First-principles data

| crystal | symmetry | system | method | remark | result |
|---|---|---|---|---|---|
| o-HfO2 | #29 | vacancy–H complex (V_Hf–H_i) | hybrid DFT (HSE06) | the host may rearrange around v_Hf–H_i(0); v_Hf(0) can rearrange into a lower defect; the host may rearrange around v_Hf(0); v_Hf can rearrange into a lower defect | complex binding energy (energy released on pairing) for neutral defects 5.50 eV |
| baddeleyite (ZrO2) | - | Cl–N complex (Cl_O–N_O) | hybrid DFT (HSE06) | - | complex binding energy (energy released on pairing) for (Cl_O–N_O)^3+ formed from Cl_O^1+ + N_O^2+ 0.34 eV; complex binding energy (energy released on pairing) for (Cl_O–N_O)^0 formed from Cl_O^1+ + N_O^1- 0.25 eV; complex binding energy (energy released on pairing) for (Cl_O–N_O)^1- formed from Cl_O^0 + N_O^1- 0.15 eV |
| wurtzite GaN | #186 | Zn–Li complex (Zn_Ga–Li_i) | DFT (r2SCAN) | - | complex binding energy (energy released on pairing) for (Zn_Ga–Li_i)^0 formed from Zn_Ga^1- + Li_i^1+ 0.74 eV |
| ordered Hf0.5Zr0.5O2 | #7 | Ga–W complex (Ga_Hf–W_Hf), alloy in an ordered configuration | hybrid DFT (HSE06) | a level of Ga_Hf–W_Hf may be missing | complex binding energy (energy released on pairing) for Fermi energy at mid-gap 0.69 eV; complex binding energy (energy released on pairing) for neutral defects 3.00 eV |
| alpha-quartz SiO2 | P3221 | As on Si's site next to Hf on Si's site | PBE0 | - | complex binding energy (energy released on pairing) for (As_Si–Hf_Si)^1+ formed from As_Si^1+ + Hf_Si^0 0.21 eV |
| bixbyite In2O3 | #206 | N–Ti complex (N_O–Ti_In) | hybrid DFT (HSE06) | - | complex binding energy (energy released on pairing) for (N_O–Ti_In)^3+ formed from N_O^2+ + Ti_In^1+ 0.29 eV; complex binding energy (energy released on pairing) for (N_O–Ti_In)^2+ formed from N_O^1+ + Ti_In^1+ 0.72 eV; complex binding energy (energy released on pairing) for (N_O–Ti_In)^0 formed from N_O^1- + Ti_In^1+ 0.53 eV |